According to DFT-PBE, Sn₂FeNbO₆ (Amm2) (remark: doubtful: the gap is so narrow that the bands may be inverted) has an effective mass of electrons of 1.84 m₀.

At the DFT-PBEsol level, YSc4GaN6 (P4mm) (at 6 GPa) shows a volume of 11.3 Å³ per atom.

According to DFT-PBE, BaNaAgSnSe₄ (C2) has a lowest ω_opt(Γ) (< 0 if imaginary) of 30.09 1/cm.

According to DFT-PBE, CaF2-type cobalt disilicide has a lowest ω_opt(Γ) (< 0 if imaginary) of 324.3 1/cm.